Task: estimate the PBEsol result for silicon on the carbon site in rhombohedral HfNbCN in #160 (under +1.5% of biaxial strain in the (0001) plane, 1 in 7).
Answer: DOS within ~0.4 eV of E_F 0.329 states/eV per atom

Q: What does LAK give for Ti₂CSn MAX phase?
A: The DOS within ~0.4 eV of E_F is 0.422 states/eV per atom.

Q: What does PBEsol give for Ge3CSi12 in I-4m2?
A: The DOS within ~0.4 eV of E_F is 0.104 states/eV per atom and the excess enthalpy over a mechanical mixture of P4̄m2 GeSi₃ and P4̄m2 CSi₃ is 63.75 meV/atom.

Q: What does r2SCAN give for zirconium on the titanium site (3-fold site) in 312 MAX phase Ti₃C₂Ge (16.7% Zr)?
A: The DOS within ~0.4 eV of E_F is 0.298 states/eV per atom.

Task: estimate the r2SCAN result for ruthenium on the nickel site in cubic Co₃NiSi₈ in #221 (1 in 4).
Answer: DOS within ~0.4 eV of E_F 0.303 states/eV per atom

Q: What does PBE give for cubic ZnTiIr₂ in #225?
A: The DOS within ~0.4 eV of E_F is 0.152 states/eV per atom.

Task: estimate the PBEsol result for tetragonal Ni₂MnAl in #123.
Answer: DOS within ~0.4 eV of E_F 0.581 states/eV per atom, electron spin polarization in an energy window around E_F -35.44 % and maximum local spin moment 3.174 μ_B

Q: What does SCAN give for neutral titanium on the zirconium site (site 2 of 2) in monoclinic HfZr₂Ti₂N₅ in #8 (30-atom cell)?
A: The DOS within ~0.4 eV of E_F is 0.378 states/eV per atom.

Q: What does WC give for orthorhombic Fe₆Co₅Ni in #47?
A: The DOS within ~0.4 eV of E_F is 0.973 states/eV per atom, the electron spin polarization in an energy window around E_F is -66.82 % and the maximum local spin moment is 2.723 μ_B.

Task: estimate the PBE result for a neutral hafnium monovacancy in rhombohedral CaHfAs₂ in #166 (under -0.5% of biaxial strain in the (0001) plane ({111} on the underlying cubic axes), 28-atom cell).
Answer: DOS within ~0.4 eV of E_F 0.374 states/eV per atom

Task: estimate the SCAN result for Ag2Al5 in R-3m.
Answer: DOS within ~0.4 eV of E_F 0.316 states/eV per atom

Task: estimate the r2SCAN result for neutral interstitial nitrogen in orthorhombic WMo₇N₈ in #25 (32-atom cell).
Answer: DOS within ~0.4 eV of E_F 0.359 states/eV per atom

Task: estimate the vdW-DF-cx result for titanium on the tantalum site in orthorhombic TaIrO₄ in #31 (1 in 4).
Answer: DOS within ~0.4 eV of E_F 0.353 states/eV per atom

Task: estimate the PBEsol result for aluminum on the germanium site in rhombohedral Li₄Ag₂ZnGe in #160 (1 in 4).
Answer: DOS within ~0.4 eV of E_F 0.268 states/eV per atom

Task: estimate the rev-vdW-DF2 result for a neutral sulfur monovacancy (site 1 of 3) in monoclinic Ta₂PdS₆ in #12 (27-atom cell).
Answer: DOS within ~0.4 eV of E_F 0.252 states/eV per atom

Q: What does PBEsol give for a neutral Nb-on-V antisite in Nb2V2CN3 in Imm2 (32-atom cell) (remark: doubtful)?
A: The DOS within ~0.4 eV of E_F is 0.415 states/eV per atom.

Task: estimate the PBEsol result for Te5Se3 in I4/mmm.
Answer: DOS within ~0.4 eV of E_F 0.586 states/eV per atom

Task: estimate the LDA result for phosphorus on the germanium site in cubic Si₄GeC₃ in #215 (1 in 4).
Answer: DOS within ~0.4 eV of E_F 0.047 states/eV per atom

Task: estimate the PBEsol result for aluminum on the iron site in orthorhombic FeCoB₂ in #31 (25% Al).
Answer: DOS within ~0.4 eV of E_F 0.527 states/eV per atom, electron spin polarization in an energy window around E_F -12.33 %, total spin magnetic moment of the cell 0.825 μ_B and maximum local spin moment 0.493 μ_B

Q: What does PBE give for orthorhombic TiVO₄ in #65 (under +1% of biaxial strain in the (001) plane ({001} on the underlying tetragonal axes))?
A: The DOS within ~0.4 eV of E_F is 0.421 states/eV per atom, the electron spin polarization in an energy window around E_F is 92.01 % and the maximum local spin moment is 0.962 μ_B.

Task: estimate the PBEsol result for phosphorus on the germanium site (site 9 of 12) in rhombohedral Ge₃C in #160 (2.78% P).
Answer: DOS within ~0.4 eV of E_F 0.189 states/eV per atom

Q: What does PBE give for A15 Nb₃In?
A: The DOS within ~0.4 eV of E_F is 1.357 states/eV per atom.

Task: estimate the PW91 result for a neutral gallium monovacancy in hexagonal AuGaO₂ in #194 (32-atom cell) (remark: doubtful).
Answer: DOS within ~0.4 eV of E_F 0.367 states/eV per atom

Q: What does LDA give for 1T-niobium diselenide in #164?
A: The DOS within ~0.4 eV of E_F is 0.543 states/eV per atom.